Calculated properties

Mn3AsC (Pm-3m, cubic); LDA (VWN) (remark: not the ground state); electronic DOS in a window of about ±0.2 eV centered on the Fermi energy: 0.989 states/eV per atom; near-E_F spin polarization: -10.93 %; largest local magnetic moment (spin contribution): 0.864 μ_B